Computed values

Task: estimate the r2SCAN result for CoN in F-43m (+2% biaxial strain in the (110) plane).
Answer: cell volume per atom 9.5 Å³/atom

Q: What does r2SCAN give for trigonal LiTlTiF6 in #149?
A: The cell volume per atom is 15.6 Å³/atom.

Q: What does SevenNet-l3i5 (machine-learned potential) give for rhombohedral Mg4ZnS5 in #160 (-0.75% uniaxial strain along [11-20])?
A: The cell volume per atom is 22.5 Å³/atom.

Task: estimate the HSE06 result for tetragonal MgCu2F8 in #97.
Answer: cell volume per atom 11.8 Å³/atom